DFT results

crystal, symmetry, case, measured, theory, remark, result
WS2O, Cmme, -, -, PET-OMAD-S (machine-learned potential), doubtful: it relaxed to a cell whose proportions differ from the given one's by over 8%, volume 22.1 Å³ per atom
orthorhombic LuBiO3, Pnma, "Sb substitutional on Bi (Sb_Bi), 12.5% Sb-doped", -, HSE06 hybrid DFT, -, computed maximum bandgap in the neighbourhood of the Fermi energy 3.926 eV; computed energy gap between occupied and unoccupied states 3.926 eV
monoclinic Mg2GaGe, P21/m, "neutral Ge vacancy (V_Ge), supercell size: 32 atoms", -, HSE06 hybrid DFT, -, mean density of states in a window of roughly ±0.4 eV centred on E_F 0.220 states/eV per atom
ScPt2Zn, I-4m2, "(100) surface, 7.6 Å film", -, SCAN+rVV10, -, vacuum work function 4.40 eV
tetragonal FeCoPd2P2, P-4m2, "Ag substitutional on Pd (Ag_Pd), substituted fraction x = 1/8", -, AM05, doubtful: it includes the strain energy of another functional's geometry, substitution energy 1.08 eV
monoclinic SnPtO4, C2/m, "two-dimensional structure, 2 layers thick", -, r²SCAN+rVV10, doubtful, effective mass of electrons 0.68 m0
BaSr3Cd4Sb4Br4, Pm, -, -, r²SCAN0, doubtful: it includes the strain energy of another functional's geometry, excess enthalpy over a mechanical mixture of R-3m SrCdSbBr and R-3m BaCdSbBr -0.789 meV/atom
tetragonal Nb14WFe, P4/mmm, "neutral Nb vacancy (V_Nb) (site 2 of 5), supercell size: 32 atoms", -, HISS, -, mean density of states in a window of roughly ±0.4 eV centred on E_F 0.810 states/eV per atom
tetragonal TiNiSi2, P4/nmm, "(101) slab, 9.8 Å slab", -, r²SCAN+rVV10, -, mean density of states in a window of roughly ±0.2 eV centred on E_F 0.627 states/eV per atom
monoclinic ScSb5Se6Te3, Cm, "two-dimensional structure, 1 layer thick", -, TM, doubtful, electron affinity (EA) 3.79 eV
cubic Ta (elemental tantalum), Im-3m, "(311) slab, 5.4 Å slab", "Ta (bcc, Im-3m): work function = 4.19 eV", HSE06 hybrid DFT, -, vacuum work function 3.74 eV
rhombohedral NaLiPbGeCl6, R3, -, -, PET-OMAD-S (machine-learned potential), -, isotropic shear modulus μ (Hill approximation) 6.21 GPa; isotropic Young's modulus in the Voigt–Reuss–Hill (VRH) scheme 16.22 GPa; elastic tensor component C11 23.96 GPa; elastic tensor component C12 13.26 GPa; elastic tensor component C13 8.97 GPa; elastic tensor component C33 17.60 GPa
orthorhombic Tl3AgH4, Imm2, -, -, EV93, -, strong-absorption onset (α = 10 μm⁻¹) 1.856 eV; R(589 nm) 43.62 %; RI at 589 nm 4.380; extinction coefficient at 589 nm 1.461; RI at 193 nm 1.207; extinction coefficient at 193 nm 1.747
tetragonal Pd4Ag3, I4/mmm, -, -, rev-vdW-DF2, -, mean density of states in a window of roughly ±0.2 eV centred on E_F 0.931 states/eV per atom
InGaTe2, -, "Ni substitutional on In (Ni_In) in a sheet, substituted fraction x = 1/9", -, vdW-DF-cx, doubtful, vacuum work function 4.83 eV
tetragonal Ag3Sn, I4/mmm, "neutral Ag vacancy (V_Ag) (site 2 of 2), supercell size: 32 atoms", -, r2SCAN meta-GGA, -, average nearest-neighbor outward relaxation at the defect site -0.038 angstrom; greatest distance moved by any host atom 0.090 angstrom
monoclinic Pt2AuAg8, C2/m, "(001) slab, 12.2 Å slab", -, DFT (PBEsol), -, computed E_gap 0.00 eV
hexagonal Hf4InGaN2, P-6m2, "(11-20) slab, 4.8 Å slab", -, r2SCAN meta-GGA, -, average nearest-neighbor distance 2.305 angstrom; height difference between the highest and lowest nuclei in the film 3.246 angstrom; minimum distance between any two atoms 2.064 angstrom
TaW2Mo5, I4/mmm, -, -, DFT (PBEsol), -, volume 15.6 Å³ per atom
hexagonal Y2Pt3Cu, P63/mmc, "Ta substitutional on Y (Ta_Y), substituted fraction x = 1/12", -, MS-PBEl, -, mean density of states in a window of roughly ±0.4 eV centred on E_F 0.469 states/eV per atom
triclinic Al4GaN3As2, P1, -, -, DFT-LDA, doubtful: it includes the strain energy of another functional's geometry, formation energy -0.84 eV/atom
TaGe, P213, "(001) surface, 12.7 Å film", -, MS-B86bl, -, vacuum work function 4.07 eV
tetragonal Ru3GeSi2, P4/mmm, "neutral Ru vacancy (V_Ru) (14-fold site), 24-atom host supercell, chemical potentials taken from the elemental phases", -, PET-OMAD-S (machine-learned potential), -, ΔE_f 1.90 eV
tetragonal YbMn2Ge2, I4/mmm, "(100) slab, 7.8 Å slab", -, DFT (PBEsol), -, spin polarization ratio near the Fermi energy -32.80 %; largest single-site spin moment (m_max) 2.718 Bohr magnetons
tetragonal SrAgCu, I-4m2, "(100) slab, 8.5 Å slab", -, HISS, doubtful: it includes the strain energy of another functional's geometry, surface energy 0.71 J/m²
Ba5Sr2, -, "(11-20) film, about 10 Å thick ({110} on the underlying cubic axes), with La for the outermost Ba", -, DFT (PBEsol), -, average nearest-neighbor distance 3.521 angstrom; vertical height h between the lowest and highest atoms 6.243 angstrom; nearest-neighbour separation between a substitutional atom and the host film 3.490 angstrom
monoclinic La2W3O12 (lanthanum(III) tungstate), C2/c, "Pb substitutional on W (Pb_W) (4-fold site), substituted fraction x = 1/6", -, WC, doubtful, computed maximum bandgap in the neighbourhood of the Fermi energy 1.371 eV
orthorhombic CrFePd3Pt3, Amm2, -, -, MS-PBEl, doubtful: it includes the strain energy of another functional's geometry, formation energy -0.24 eV/atom
BeHgS2, I-42d, "Ag substituting for Be, 1 in 8", -, DD-r²SCANH, -, computed energy gap between occupied and unoccupied states 0.000 eV
chalcopyrite AISe, I-42d, "Ti substitutional on In (Ti_In), substituted fraction x = 1/8", -, WC, -, total spin moment m_s of the cell 0.923 Bohr magnetons; largest single-site spin moment (m_max) 0.821 Bohr magnetons
monoclinic Ag2SiSe3, P21/c, "(010) slab, 3.4 Å slab", -, HSE06 hybrid DFT, -, surface energy 0.20 J/m²
rhombohedral PbAt2, R-3m, "two-dimensional structure, 1 layer thick", -, HSE06 hybrid DFT, -, computed E_gap 2.66 eV